Simulation summary

| compound | system | method | remark | (+1/0) defect level above E_V of β-Ga2O3 [eV] | transition level below conduction band of β-Ga2O3 (+1/0) [eV] | thermodynamic charge-state transition energy (+1/0) measured from the valence band top of amorphous Al2O3 [eV] | energy from the +1/0 transition level up to the amorphous Al2O3 CBM [eV] |
|---|---|---|---|---|---|---|---|
| vacant oxygen site near the boundary between amorphous Al2O3 and the (-201) face of β-phase Ga2O3 | 5.0 Å into the amorphous Al2O3 from interface 1, at a site bonded to 3 Al | hybrid DFT (HSE06) | one site in one model; a metastable level; this method missed its lab check | 4.06 | 0.13 | 3.39 | 2.05 |